Simulation summary

formula, space group, case, method, result
HfNTe, "P2/c, monoclinic", -, r²SCAN, formation energy per atom -1.33 eV atom⁻¹
ScGa3O6, P21/m, (100) surface, r²SCAN, E_vac − E_VBM 6.70 eV